Computed values

PET-OMAD-S (machine-learned potential) run on orthorhombic ordered Ga0.625Al0.375P (space group Amm2, #38) finished: frequency of the lowest Γ-point optical mode (negative values denote imaginary frequencies) = 78.12 cm^-1